Computed values

PBE+D3 run on 4H-SnS2 [P63mc], sheet, 1 layer finished: CBM depth below vacuum = 5.25 eV; vs observed: SnS2 (P-3m1): electron affinity = 4.24 eV
PET-OMat-S (machine-learned potential) run on Sc2AlN3 [C2/m] finished: E_f = -1.65 eV per atom